Computed values

We ran HSE06 on r²SCAN+rVV10 geometries on rutile TiO2 with 2 Ti replaced by Ga and 1 oxygen vacancy in a supercell of 8 formula units (lowest-energy configuration found, (101) film coherently strained to MoO2, space group P1) (remark: not checked against measurements; for one orientation of the dopants) and found that its calculated energy band gap is 3.8 eV.

We ran r2SCAN meta-GGA on Ca3Ni7B2 in R-3m (cell and coordinates from the r²SCAN meta-GGA) and found that its average Fermi velocity is 3.74 ×10⁵ m/s.

When oxygen interstitial (O_i) in a-In-Ga-Zn-O with In:Ga:Zn = 1:4:1 (where, in charge state 0, a peroxide bond joins an O lying 1.96 Å from Ga and 2.28 Å from In to an O lying 1.97 and 2.11 Å from two Ga atoms) is calculated with HSE06 hybrid DFT (remark: a learned potential made the glass; not checked against measurements, and a related check on crystals missed; a single hole may be bound too weakly; one site in one model), the defect correlation energy U_eff is -1.32 eV.

We ran r²SCAN-D4/SMD//B3LYP-D4 on the aqueous-phase reaction between HF and Si(OH)2(SiH3)2 forming SiF(OH)2(SiH3) and SiH4 (1 M in pure H2O, no dissociation, no explicit solvent waters) (remark: checked against only a few measurements; the continuum hydrates HF too weakly) and found that its Gibbs free energy of reaction at 25 °C is -158.7 kJ mol⁻¹.